Calculated properties

compound & space group & method & remark & energy relative to the Pnma structure [meV/atom] \\
\hline
GeS & F$\bar{4}$3m & PET-OMat-S (machine-learned potential) & doubtful: it includes the strain energy of another functional's geometry & 270.6 \\
FeB & I4$_1$/amd & PET-OMat-S (machine-learned potential) & - & -8.42 \\
CaF2 & P42/mnm & r²SCAN & - & 51.81 \\
rock-salt SnS & - & LDA & - & 33.72 \\
δ-HAlO$_2$ & Pmn2$_1$ & r2SCAN+D3(BJ) & doubtful: it includes the strain energy of another functional's geometry & 21.67 \\
GeSe & P6$_3$/mmc & SCAN & doubtful: it includes the strain energy of another functional's geometry & 82.45 \\
NiSi & P6$_3$/mmc & GFN1-xTB (tight binding) & - & 34.94 \\
rutile (TiO$_2$) & - & LDA & - & -91.40 \\
GaYO$_3$ & C2/m & TPSS & doubtful: it includes the strain energy of another functional's geometry & 150.1 \\
PtSi & Fm$\bar{3}$m & PBEsol & doubtful: it includes the strain energy of another functional's geometry & 372.8 \\
cubic SrSnO3 & Pm-3m & r²SCAN & doubtful: it includes the strain energy of another functional's geometry & 32.17 \\